At the HISS level, an Os_Zr center in monoclinic zirconia (overall spin moment 1 μB when the defect charge is -3, 0 μB when it is -4, metastable arrangement when it is -4) (remark: one charge is never the lowest (negative U); it has rearranged away from the named sites; such values missed their lab check) shows a relaxation energy in charge state -3, from the equilibrium geometry of charge state -4 of 0.86 eV, a Huang–Rhys factor S for relaxation in charge state -3 from the geometry of charge state -4 of 18, a 1D effective phonon energy ħΩ, charge -3, -3/-4 CCD of 40 meV, a relaxation energy in charge state -4, from the equilibrium geometry of charge state -3 of 0.79 eV, a Huang–Rhys factor S for relaxation in charge state -4 from the geometry of charge state -3 of 16 and a 1D effective phonon energy ħΩ, charge -4, -3/-4 CCD of 40 meV.
At the r2SCAN meta-GGA level, a dangling bond of C3≡Si• type near the SiO2/4H-SiC(1-100) interface (0.3 Å into the 4H-SiC from interface 2, total charge 0, reaction: Si• + H2 → Si-H + H) (remark: one path at one site in one model; the same calculation in HSE06 missed its lab check) shows an energy change from the isolated neutral dangling bond and gaseous H2 to the initial state of 0.12 eV and an E(separated products) − E(separated reactants) of 0.87 eV.
At the HSE06 on r2SCAN geometries level, a Zn atom (bonded to 4 O; 3.20 Å from the defect) at interstitial H (charge -1; as a hydroxyl; nearest metals In at 2.5 Å, Zn at 2.7 Å, Zn at 2.7 Å, Zn at 2.7 Å and Zn at 2.7 Å) in non-crystalline In–Ga–Zn oxide with [In]:[Ga]:[Zn] = 1:1:4 (remark: such values missed their lab check; a learned potential made the glass; metals trap two of the electrons, and in HSE06 such forms are almost never as stable as charge +1; includes a lasting rearrangement of the glass) shows a ⁶⁷Zn quadrupole coupling C_Q (eQV_zz/h) of 15.3 MHz.
According to r2SCAN ΔSCF on HSE06 geometries, an N atom (bonded to 1 H at 1.00 Å and 3 Ga at 1.95 Å; bonded to the added H; 6.4 Å into the GaN from the interface at the N face (000-1) of GaN) at interstitial H (charge +1; 5.4 Å into the GaN from the interface at the N face (000-1) of GaN) in a stack of pseudomorphic Al0.25Ga0.75N/GaN(0001) (remark: atoms' shifts narrowly missed their lab check; one small model of the interface; the alloy is an ordered stand-in) has a N 1s core-level shift relative to the mean binding energy inside defect-free GaN of 1.25 eV.
At the r2SCAN+rVV10 level, a gain peak (mostly the O-H stretch of hydrogen-bonded OH bonded to two Hf) in the infrared difference spectrum (after less before, reacting groups only, field normal to the surface, 20 cm-1 line width) of the step O-H* + SiMe3Cl → O-SiMe3* + HCl on hydroxylated (-111) surface of monoclinic HfO2 with 2.3 terminal OH/nm² and 2.3 bridging OH/nm² (cell area 1.3 nm²) (remark: such values missed their lab check in r2SCAN+rVV10; the product may have lower forms) shows a harmonic frequency of 3456 1/cm.
At the r2SCAN-D4//PBE0-D3(BJ) level, the gas-phase reaction GeCl4 + HF → GeFCl3 + HCl (remark: not checked against measurements; the barrier from the reactants' complex may be much higher) shows a Δ‡H (one step, 298 K, from separated reactants) of 94.2 kJ/mol.
At the PBEsol ΔSCF on r2SCAN+rVV10 geometries level, a surface O atom (bonded to 2 Ga, and to Ga of the adsorbate; 1.7 Å below the adsorbate-free surface's top heavy atom) beside the adsorbed product of the step O-H* + GaMe3 → O-GaMe2* + CH4 on hydroxylated β-Ga2O3(010) (5.8 terminal OH/nm², 5.8 bridging OH/nm²) (adsorbed at an areal density of 0.73/nm²) (remark: its lab check passed, but had no case like this; the product may have lower forms) shows an O 1s binding energy (referenced to the vacuum level of the adsorbate-free surface, calibrated to one measured line) of 536.00 eV and a ΔE_B(O 1s) relative to the substrate line of 0.23 eV.
At the r2SCAN+rVV10 with HSE06 band edges level, a Pb_W center in tungstenite (tungsten disulfide) [P63/mmc] (remark: spin-orbit coupling matters here, and is left out; a lower state may be missing) shows an ε(0/-1) − E_v of 0.40 eV and an E_c − ε(0/-1) of 1.18 eV.
At the rev-vdW-DF2//r2SCAN+rVV10 level, the etch step (*N)2(*NH)Si(OH) + HF(g) → (*N)(*NH)SiF(OH) + *NH (HF breaking the Si-N back bond (to *N)) on β-Si3N4(0001) (NH2: 6.0 nm⁻², NH: 6.0 nm⁻²) (1.50 nm² surface cell) (remark: r2SCAN+rVV10 missed its lab check on barriers; a higher saddle may lie on the way) shows a reaction barrier measured from the adsorbed initial state of 1.86 eV, a barrier height relative to the separated reactants of 1.18 eV and a reverse barrier of 0.99 eV.
At the ωB97M-V/C-PCM//B3LYP-D4 with no outer waters and a literature proton hydration energy level, the aqueous-phase deprotonation step [PtCl2(H2O)2] → [PtCl2(OH)(H2O)]⁻ + H⁺ (remark: the same calculation in ωB97M-V/SMD missed its lab check) shows an acid dissociation constant (pKa) at 25 °C of 2.6.
At the optB88-vdW//rev-vdW-DF2 level, the surface reaction CH3C(CH2)O* + O* ⟶ CH3C(CH)O* + OH* on the Mo(110) slab (remark: the same calculation in rev-vdW-DF2 missed its lab check) shows an activation barrier with respect to the separately adsorbed reactants of 1.39 eV.
According to r2SCAN+rVV10 on rescaled r2SCAN geometries, diffusion of interstitial F in Ta (tantalum) [Im-3m] (remark: not checked against measurements) has a migration barrier for 3D diffusion without ZPE correction of 0.51 eV and a 3D diffusion barrier with r2SCAN zero-point correction of 0.51 eV.
According to PBEsol ΔSCF on r2SCAN+rVV10 geometries, a Cl atom (bonded to Al; one of 3 alike) of intact adsorbed AlCl3 on α-cristobalite SiO2(101) with 4.9 F per nm² (coverage 0.61 per nm²) (remark: its lab check passed, but had no case like this) has a Cl 2p3/2 binding energy (referenced to the vacuum level of the adsorbate-free surface, calibrated to one measured line) of 205.12 eV.
According to ωB97X-D3(BJ), gaseous TaO2⁺ (singlet, cation of: tantalum dioxide) has a harmonic vibrational frequency of mode 1 of 3 (ascending order) of 379 1/cm, a harmonic vibrational frequency of mode 2 of 3 (ascending order) of 1030 1/cm and a harmonic vibrational frequency of mode 3 of 3 (ascending order) of 1099 1/cm.
According to transition-state theory on r2SCAN+rVV10, the reaction N-H* + MoO2Br2 → N-MoO2Br* + HBr on AlN(0001) with 0.75 ML NH2 + 0.25 ML NH3 on the surface Al atoms (10 Pa gas pressure, 1.00 nm² cell) (remark: this method missed its lab check on sticking probabilities; includes a surface proton's move; the polar slab has an unscreened field) has an Arrhenius activation energy of the reaction from the adsorbed state at 250 °C of 0.45 eV, a log10 of the first-order pre-exponential factor for reaction of the adsorbed species in s⁻¹ at 250 °C of 13.7 and a log10 of the first-order rate constant for reaction of the adsorbed species, in s⁻¹, at 250 °C of 9.4.
According to r2SCAN-D4//ωB97X-D3(BJ), the gas-phase ion-pair formation e⁻ + [MgF2]2 → MgF2⁺ + MgF2⁻ + e⁻ (remark: not checked against measurements) has a minimum energy thermochemically required for the reaction at 0 K of 13.95 eV.
According to r2SCAN+rVV10, Hf(OMe)4 adsorbed on Si(100)-(2×1), with one Cl on each dimer atom (not dissociated, surface concentration 0.85E14 cm-2) (remark: at best metastable, as a reacted form is lower in r2SCAN+rVV10) has a net QTAIM charge of the adsorbate of 0.00 e and an adsorption-induced vacuum level shift of -0.37 eV.
At the rev-vdW-DF2//r2SCAN+rVV10 level, the etch step (*Ge)3GeCl + Cl2(g) → (*Ge)2GeCl2 + *GeCl (Cl2 breaking the Ge-Ge back bond) on Ge(111) with a full layer of Cl, one on each top Ge atom (1.25 nm² surface cell) (remark: not checked against measurements; an adsorbed atom ends beneath the surface) shows an energy of reaction at the most stable site found, referenced to the separated reactants of 0.16 eV.
According to HSE06 on r2SCAN geometries, an In atom (bonded to 5 O; 2.91 Å from the defect) at an O vacancy holding two H (charge 0; as two H on metals; the missing O was bonded to 3 In and 1 Zn; nearest metals Zn at 1.9 Å, In at 2.1 Å, In at 2.2 Å, In at 2.7 Å and Zn at 3.2 Å) in a-InZnO (In:Zn = 1:1) (remark: such values missed their lab check, which had only other elements; a learned potential made the glass) has a ¹¹⁵In quadrupolar coupling constant C_Q of 220 MHz.
According to B2GP-PLYP-D3(BJ)//ωB97X-D3(BJ), electron-impact ion-pair formation from gas-phase AsFBr2 giving AsFBr⁺ and Br⁻ (remark: not checked against measurements) has a minimum energy thermochemically required for the reaction at 0 K of 8.07 eV.
According to PBE0-D3(BJ), the gas-phase reaction TaEt3 → TaEt2 + Et (remark: a ground state's spin is unsure) has a length of the Ta-C bond to the dissociating ligand before dissociation of 2.050 Å, a total Wiberg-Mayer bond order to the leaving ligand of 1.05, a relaxed force constant of the bond that breaks of 174 N/m, a Bader charge of the leaving ligand in the reactant of -0.49 e and a vertical electronic dissociation energy (unrelaxed fragments) of 343 kJ/mol.
At the rev-vdW-DF2 level, F2 on Ru(0001) with one hcp-hollow O per four surface Ru atoms in a (2×2) arrangement (coverage 0.99 per nm², reacted: split into 2 × F (on Ru), 1 F-F bond opened) shows a d_min(F_ads-Ru_surf) of 1.93 Å.
At the DD-RSH-CAM level, a Cu_Si center in 4H-silicon carbide (2b site, CN = 4 (C), d_avg = 1.89 Å) (remark: this method missed its lab check on levels) shows an emission linewidth at room temperature for hole capture by the -2 charge state of 0.41 eV.
According to r2SCAN ΔSCF on r2SCAN+rVV10 geometries, a Ga atom (in C2H6GaO; bonded to C and O, and to 2 O of the surface) of the adsorbed product of the step O-GaEt2* + H2O → O-GaEt(OH)* + C2H6 (earlier: GaEt3 binds at O-H and loses Et as C2H6) on InGaZnO4 (amorphous, 6.9 surface OH per nm²) (adsorbed at an areal density of 0.86/nm²) (remark: its lab check passed, but had no case like this; one small patch, and a learned potential made the glass; the surface is metastable, as it has a lower form; the product may have lower forms) has a ΔE_B(Ga 2p3/2) relative to the substrate line of 0.60 eV, an initial-state term of ΔE_B(Ga 2p3/2) relative to the substrate line of 0.39 eV and a final-state term of ΔE_B(Ga 2p3/2) relative to the substrate peak of 0.21 eV.
According to r2SCAN+rVV10, polar orthorhombic (Pca21) HfO2 with Ti on 6.25% of the cation sites ((001) film at -1% biaxial strain, one quasi-random Hf30Ti2O64 cell) has an effective CN of Ti of 6.3, an average bond length of Ti of 2.024 Å, an effective CN of Hf of 6.8, an average bond length of Hf of 2.121 Å, an effective CN of O of 3.4 and an average bond length of O of 2.112 Å.
According to a collision-limit estimate on r2SCAN-D4//PBE0-D3(BJ), the gas-phase reaction Pt(iPr-fmd)2 → Pt(iPr-fmd) + iPr-fmd (iPr-fmd: N,N'-diisopropylformamidinato) (remark: not checked against measurements) has a log10(k∞,max/s⁻¹) at 200 °C of -25.7, a log10(k∞,max/s⁻¹) at 300 °C of -17.3 and a log10(k∞,max/s⁻¹) at 400 °C of -11.5.
According to HSE06 on r2SCAN geometries, an O atom (bonded to 1 In and 3 Zn; 3.71 Å from the defect) at interstitial H (charge -1; as a hydroxyl; nearest metals Zn at 2.4 Å, In at 2.4 Å, In at 2.8 Å, Zn at 3.0 Å and In at 3.0 Å) in a-InZnO (In:Zn = 1:2) (remark: such values missed their lab check; a learned potential made the glass; it may ionize in a larger cell; metals trap two of the electrons, and in HSE06 such forms are almost never as stable as charge +1) has an oxygen-17 quadrupolar coupling C_Q of 3.04 MHz.
At the B3LYP-D4/C-PCM with no outer waters level, the aqueous [Fe(CH4N2S)(H2O)5]³⁺ ion (octahedral, sextet, ligand bound by 1 S; ligand, in any protonation state: thiourea) shows a highest harmonic vibrational frequency of 3805 1/cm.
According to CCSD(T)//ωB97X-D3(BJ), the gas-phase dissociative electron attachment e⁻ + tBuCl → CH3CClCH3 + CH3⁻ (parent molecule: tert-butyl chloride) (remark: not checked against measurements) has a minimum energy thermochemically required for the reaction at 0 K of 3.67 eV.
At the BEEF-vdW on rescaled rev-vdW-DF2 geometries level, Ag_Si in IrSi(011) (Si-terminated, top-plane site) (indices refer to a cell with b < a < c) (remark: the same calculation in rev-vdW-DF2 missed its lab check on pure metals; reference state: a whole plane shifted sideways, so it may depend on the slab's size) shows a segregation energy ΔE_seg referenced to a like site 4.5 Å beneath the surface (negative values favour this site) of -2.01 eV.
According to DFT (PBEsol), manganese cluster (n = 6) on a bare TaN(100) substrate in the distorted cubic phase (lowest-energy structure found, unreacted with the surface) (remark: the same calculation in r2SCAN+rVV10 missed its lab check; a larger cell may hold a lower, longer shape; rests on an intact structure that is metastable against reacting with the surface; a soft, vacancy-free slab, unlike the real crystal) has an island binding energy per atom with respect to well-separated adatoms (> 0 if bound) of 0.87 eV, a detachment energy of one atom to an isolated adatom of 0.82 eV, a per-atom atomisation energy of the adsorbed cluster into gas-phase atoms, leaving the clean slab of 3.39 eV, a splitting energy into 4-atom + 2-atom adsorbed clusters of 1.40 eV and a splitting energy into 3-atom + 3-atom adsorbed clusters of 1.83 eV.
According to PBEsol ΔSCF on r2SCAN+rVV10 geometries, a surface Si atom (bonded to 3 Co and 2 Si, and to Cl and Ta of the adsorbate; level with the adsorbate-free surface's top heavy atom) beside reacted TaCl5 (split into Cl3Ta (on Co and Si), Cl (on Si) and Cl (on Co and Si)) on Si-terminated bare CoSi2(111) surface (outermost trilayer Si-Co-Si) (adsorbed at an areal density of 0.91/nm²) (remark: its lab check passed, but had no case like this; other products may be lower) has a Si 2p3/2 core-level binding energy relative to E_F (calibrated against one experimental peak) of 99.79 eV and a ΔE_B(Si 2p3/2) relative to the substrate line of 0.21 eV.